Q: What does HSE06 give for Sr5CaHfO8 (space group Immm) (remark: doubtful: it includes the strain energy of another functional's geometry)?
A: The energy relative to the composition-weighted average of Sr6HfO8 and Ca6HfO8 in their Fm-3m forms is 12.25 meV atom⁻¹.